Calculated properties

r2SCAN meta-GGA run on BaNd2ZnO5 in I4/mcm finished: elongation of the equilibrium shape = 1, flatness of the equilibrium shape = 1.04, share of the equilibrium shape on its main form of face = 27 %, mean surface energy of the equilibrium shape = 1.15 J/m², formation energy of a 5 nm particle = -2.907 eV per atom, sphericity of the equilibrium shape = 0.958
r2SCAN meta-GGA run on Zr4O in #148 finished: elongation of the equilibrium shape = 1.03, flatness of the equilibrium shape = 1, share of the equilibrium shape on its main form of face = 32.5 %, mean surface energy of the equilibrium shape = 1.85 J/m², formation energy of a 5 nm particle = -0.941 eV per atom, sphericity of the equilibrium shape = 0.95
r2SCAN meta-GGA run on Gd2HfS5 in #62 finished: elongation of the equilibrium shape = 1.08, flatness of the equilibrium shape = 1.38, share of the equilibrium shape on its main form of face = 24 %, mean surface energy of the equilibrium shape = 0.71 J/m², formation energy of a 5 nm particle = -2.042 eV per atom, sphericity of the equilibrium shape = 0.92
r2SCAN+rVV10 run on BaZnGa in #44 finished: elongation of the equilibrium shape = 1.44, flatness of the equilibrium shape = 1.01, share of the equilibrium shape on its main form of face = 57 %, mean surface energy of the equilibrium shape = 0.63 J/m², formation energy of a 5 nm particle = -0.245 eV per atom, sphericity of the equilibrium shape = 0.88